NiTa [Pnma] by PET-OMat-S (machine-learned potential) → volume per atom 14.7 Å³/atom